DFT results

According to rev-vdW-DF2, N_Si in NiSi(010) (Ni/Si-terminated, site depth 5.0 Å) (shortest axis b, longest axis c) (remark: this method missed its lab check on pure metals) has a substitutional impurity formation energy (μ_N set by gaseous NH3 minus 3/2 H2, μ_Si by bulk solid Si) of 3.72 eV.